First-principles data

compound  symmetry  method  result  expt.
Ag2ZnIn  Pmmn, #59  r2SCAN+rVV10  crystallographic density Dx 9.42 g/cm^3; decomposition energy (negative if stable) 31 meV atom⁻¹; cohesion energy 2.69 eV per atom; DOS at EF 0.24 per eV per atom  -
Sc2ZrS4  Cmmm  r2SCAN+rVV10  crystallographic density Dx 3.74 g/cm^3; decomposition energy (negative if stable) 26 meV atom⁻¹; cohesion energy 5.92 eV per atom; DOS at EF 0.44 per eV per atom  -
NbWO4  I4_1md, #109  r2SCAN  crystallographic density Dx 8.25 g/cm^3; decomposition energy (negative if stable) 69 meV atom⁻¹; cohesion energy 6.70 eV per atom; DOS at EF 0.29 per eV per atom  -
Na2MgMoO4  Pmn2_1, #31  r2SCAN  crystallographic density Dx 3.75 g/cm^3; decomposition energy (negative if stable) 150 meV atom⁻¹; cohesion energy 4.71 eV per atom  -
AgScMoO5  P-4  r2SCAN  crystallographic density Dx 3.42 g/cm^3; decomposition energy (negative if stable) 74 meV atom⁻¹; cohesion energy 5.60 eV per atom  -
NbZnAlSi  Imm2  r2SCAN  crystallographic density Dx 5.94 g/cm^3; cohesion energy 4.35 eV per atom; DOS at EF 0.338 per eV per atom  -
YAuRu2O6  Cmcm, #63  r2SCAN  crystallographic density Dx 7.66 g/cm^3; decomposition energy (negative if stable) 139 meV atom⁻¹; cohesion energy 5.32 eV per atom; DOS at EF 0.05 per eV per atom  -
Co2Pd11In3S2  I4/mmm, #139  r2SCAN  crystallographic density Dx 10.25 g/cm^3; decomposition energy (negative if stable) 71 meV atom⁻¹; cohesion energy 4.14 eV per atom; DOS at EF 0.41 per eV per atom  -
Cr2SiOSe4  P-1, #2  r2SCAN+rVV10  crystallographic density Dx 4.68 g/cm^3; decomposition energy (negative if stable) 88 meV atom⁻¹; cohesion energy 4.35 eV per atom; DOS at EF 0.21 per eV per atom  -
FeCoRhSbAs4  P1, #1  r2SCAN+rVV10  crystallographic density Dx 7.98 g/cm^3; decomposition energy (negative if stable) 86 meV atom⁻¹; cohesion energy 4.13 eV per atom; DOS at EF 0.17 per eV per atom  -
TiNb3VTe2Se6  P6_3/mmc, #194  PBEsol  crystallographic density Dx 6.91 g/cm^3; DOS at EF 0.30 per eV per atom  -
LuMoGe  Cmcm, #63  r2SCAN  crystallographic density Dx 10.06 g/cm^3; decomposition energy (negative if stable) 185 meV atom⁻¹; cohesion energy 5.03 eV per atom; DOS at EF 0.74 per eV per atom  -
Hf2TaC2N  P6_3mc, #186  r2SCAN  crystallographic density Dx 13.62 g/cm^3; decomposition energy (negative if stable) 48 meV atom⁻¹; cohesion energy 8.05 eV per atom; DOS at EF 0.25 per eV per atom  -
PbVO3  P4mm, #99  r2SCAN  crystallographic density Dx 7.44 g/cm^3; decomposition energy (negative if stable) 25 meV atom⁻¹; cohesion energy 5.33 eV per atom  -
LiBeSb  F-43m, #216  r2SCAN  crystallographic density Dx 4.17 g/cm^3; cohesion energy 2.88 eV per atom  -
Y2NiO5  C2/m, #12  r2SCAN+U  crystallographic density Dx 5.31 g/cm^3  -
Sc2InN2  Immm, #71  r2SCAN  crystallographic density Dx 4.67 g/cm^3; decomposition energy (negative if stable) 356 meV atom⁻¹; cohesion energy 5.39 eV per atom; DOS at EF 0.18 per eV per atom  -
LiCuS  F-43m, #216  r2SCAN+rVV10  crystallographic density Dx 4.08 g/cm^3; decomposition energy (negative if stable) 33 meV atom⁻¹; cohesion energy 3.78 eV per atom  -
Cr2Nb3O10  P4_2/mnm, #136  r2SCAN+U  crystallographic density Dx 5.44 g/cm^3; decomposition energy (negative if stable) 7 meV atom⁻¹  -
Mn2InTiTe5  P3m1, #156  r2SCAN+rVV10  crystallographic density Dx 5.69 g/cm^3; decomposition energy (negative if stable) 97 meV atom⁻¹; cohesion energy 3.53 eV per atom; DOS at EF 0.25 per eV per atom  -
MgFeMo2O8  P2, #3  r2SCAN+U  crystallographic density Dx 5.03 g/cm^3; decomposition energy (negative if stable) 6 meV atom⁻¹  -
TiAsO3  Fmm2, #42  r2SCAN+U+rVV10  crystallographic density Dx 4.55 g/cm^3; decomposition energy (negative if stable) 149 meV atom⁻¹  -
Co3Si5  Cmcm, #63  r2SCAN  crystallographic density Dx 5.52 g/cm^3; cohesion energy 5.08 eV per atom; DOS at EF 0.215 per eV per atom  -
LaCoInO5  P2_1/c, #14  r2SCAN+U  crystallographic density Dx 5.93 g/cm^3; decomposition energy (negative if stable) 141 meV atom⁻¹  -
SrTa3O4  P2_1/m, #11  r2SCAN  crystallographic density Dx 9.52 g/cm^3; decomposition energy (negative if stable) 97 meV atom⁻¹; cohesion energy 7.11 eV per atom; DOS at EF 0.24 per eV per atom  -
Cr2Ga3Si  C2/m, #12  r2SCAN  crystallographic density Dx 6.15 g/cm^3; decomposition energy (negative if stable) 112 meV atom⁻¹; cohesion energy 3.40 eV per atom; DOS at EF 0.33 per eV per atom  -
CaNb2S6  P2_1/c, #14  r2SCAN  crystallographic density Dx 3.78 g/cm^3; decomposition energy (negative if stable) 63 meV atom⁻¹; cohesion energy 4.94 eV per atom; DOS at EF 0.29 per eV per atom  -
BaZnO  P4/nmm, #129  r2SCAN  crystallographic density Dx 6.13 g/cm^3; decomposition energy (negative if stable) 53 meV atom⁻¹; cohesion energy 3.93 eV per atom; DOS at EF 0.13 per eV per atom  -
RbSc3In3(NO2)F20  P-1, #2  r2SCAN  crystallographic density Dx 3.56 g/cm^3; cohesion energy 4.70 eV per atom  -
Ti4Si  Ibam, #72  r2SCAN  crystallographic density Dx 4.47 g/cm^3; decomposition energy (negative if stable) 100 meV atom⁻¹; cohesion energy 5.01 eV per atom; DOS at EF 0.78 per eV per atom  -
Bi2O3  P3221  r2SCAN  crystallographic density Dx 6.89 g/cm^3; decomposition energy (negative if stable) 106 meV atom⁻¹; cohesion energy 3.80 eV per atom  Bi2O3 (P21/c): cohesive energy = 3.61 eV per atom (heats of formation); Bi2O3 (monoclinic, P21/c): density = 9200 kg/m³
Au2ZrOSe4  P2_1/m, #11  r2SCAN+rVV10  crystallographic density Dx 7.40 g/cm^3; decomposition energy (negative if stable) 91 meV atom⁻¹; cohesion energy 4.38 eV per atom; DOS at EF 0.08 per eV per atom  -